Calculated properties

crystal; space group; case; method; result
TiNbIn; I4mm; on the lattice of HfNbIn; GGA-PBEsol; "density of electronic states g(E) within roughly 0.2 eV on either side of the Fermi level 1.279 states/eV per atom; average Fermi velocity 2.270 10⁵ m/s; orientationally averaged unscreened plasma frequency 3.309 eV; ωp (basal plane) 3.638 eV; ωp ∥ c 2.526 eV; mean ρ0 × λ over crystal directions 12.16 10⁻¹⁶ Ω m²"
Au₂YSi₂; I4/mmm; -; optB88-vdW; density of electronic states g(E) within roughly 0.2 eV on either side of the Fermi level 0.240 states/eV per atom
Mo6B3C; Amm2; -; r2SCAN+SOC; density of electronic states g(E) within roughly 0.2 eV on either side of the Fermi level 0.475 states/eV per atom
TiAgSn; F-43m; on the lattice of ScAgSn; r²SCAN; "density of electronic states g(E) within roughly 0.2 eV on either side of the Fermi level 1.437 states/eV per atom; average Fermi velocity 0.992 10⁵ m/s; spin polarization near the Fermi level 90.16 %; largest atomic spin magnetic moment 0.952 Bohr magnetons"
InCoSc₂; P4/mmm; (100) plane strained biaxially by -1.5%; v2-sregTM; "density of electronic states g(E) within roughly 0.2 eV on either side of the Fermi level 0.452 states/eV per atom; average Fermi velocity 4.453 10⁵ m/s; spin polarization near the Fermi level 9.01 %; largest atomic spin magnetic moment 1.286 Bohr magnetons"
Zn₄Sc₃Y; P4/mmm; -; HSE; density of electronic states g(E) within roughly 0.2 eV on either side of the Fermi level 0.591 states/eV per atom
Pt2Mo-type VNi2; Immm; -; HSE; "density of electronic states g(E) within roughly 0.2 eV on either side of the Fermi level 0.601 states/eV per atom; average Fermi velocity 5.011 10⁵ m/s"
Ta3Mo2; I4/mmm; -; SCAN; density of electronic states g(E) within roughly 0.2 eV on either side of the Fermi level 0.827 states/eV per atom